PBEsol Born charges gives the cell's unreacted Si-H bonds (14, held in place) around the step BH3(g) + H* → BH2* + H2(g) (at a surface Si atom) on H-terminated Si(001)-(2×1) (supercell cross-section 2.4 nm²) (remark: not checked against measurements; the product may have lower forms; rough, from few k-points) a summed infrared intensity of their stretches (after the step, field normal to the surface) of 167 km/mol.

PBEsol Born charges predicts that the cell's unreacted O-H bonds (3, held in place) around the step O-H* + HfBr4 → O-HfBr3* + HBr on α-cristobalite SiO2(101) with a single-silanol density of 4.9 nm⁻² (supercell cross-section 1.6 nm²) (remark: not checked against measurements; the product may have lower forms; rough, from few k-points) has a summed infrared intensity of their stretches (after the step, field normal to the surface) of 30 km/mol.

PBEsol Born charges predicts that the cell's unreacted O-H bonds (1, held in place) around the step O-H* + Hf(NEtMe)4 → O-Hf(NEtMe)3* + HNEtMe on Ge(100)-(2×1):H,OH (one of each per dimer, OH at the same end of every dimer in a row) (supercell cross-section 1.3 nm²) (remark: not checked against measurements; the product may have lower forms; rough, from few k-points) has a summed infrared intensity of their stretches (after the step, field normal to the surface) of 8 km/mol.

PBEsol Born charges gives the cell's unreacted N-H bonds (22, held in place) around the step N-H* + SiH3(NiPr2) → N-SiH3* + HNiPr2 on (0001) face of beta-Si3N4 carrying 6.0 NH2 sites and 6.0 NH sites per nm² (supercell cross-section 1.5 nm²) (remark: not checked against measurements; rough, from few k-points) a summed infrared intensity of their stretches (before the step, field normal to the surface) of 229 km/mol.